KInSTe [Cc]; hybrid DFT (HSE06); lowest optical-branch frequency at the BZ center (negative for an imaginary mode) 39.21 cm-1
Sn3Ge2 [Imm2], at 1 GPa; DFT-PBEsol; lowest optical-branch frequency at the BZ center (negative for an imaginary mode) 32.76 cm-1
LuH2O2Cl [P21/m]; hybrid DFT (HSE06); lowest optical-branch frequency at the BZ center (negative for an imaginary mode) 97.46 cm-1
CoYBN [P4/nmm]; MACE-MPA-0 (machine-learned potential); lowest optical-branch frequency at the BZ center (negative for an imaginary mode) 143.7 cm-1
Sr<sub>2</sub>OTe [P4/nmm]; DFT (r2SCAN); lowest optical-branch frequency at the BZ center (negative for an imaginary mode) 49.45 cm-1; ⟨ε<sub>∞</sub>⟩ 4.744; zero-frequency electronic refractive index (directional average) 2.178; signed birefringence (n<sub>ε</sub> − n<sub>ω</sub>) -0.084
TiO [P-62m], +4.5% biaxial strain in the (0001) plane, other dimensions held; hybrid DFT (HSE06); lowest optical-branch frequency at the BZ center (negative for an imaginary mode) 243.6 cm-1
Sc<sub>3</sub>Na<sub>2</sub>RbS<sub>6</sub> [Cm]; DFT-PBEsol; lowest optical-branch frequency at the BZ center (negative for an imaginary mode) 91.72 cm-1; ⟨ε<sub>∞</sub>⟩ 6.077; zero-frequency electronic refractive index (directional average) 2.465
CuIr<sub>4</sub>Ta<sub>3</sub> [Pmmm]; PET-MAD-S 1.6 (machine-learned potential); lowest optical-branch frequency at the BZ center (negative for an imaginary mode) 61.80 cm-1